Within HSE, a C vacancy with added 3 H near the interface of SiO2 on the polar faces of 4H-SiC (in the 4H-SiC, 3.8 Å away from interface 1 with SiO2, Si face (0001)) (remark: one site in one model; not checked against measurements) is found to have a binding energy (positive if bound) relative to 3 separate atoms of interstitial H 7.0 Å into the 4H-SiC (Fermi level at the VBM of 4H-SiC) of 1.17 eV, a binding energy (positive if bound) relative to 3 separate atoms of interstitial H 7.0 Å into the 4H-SiC (Fermi level at mid-gap of 4H-SiC) of 7.26 eV and a binding energy (positive if bound) relative to 3 separate atoms of interstitial H 7.0 Å into the 4H-SiC (Fermi level at the CBM of 4H-SiC) of 3.09 eV.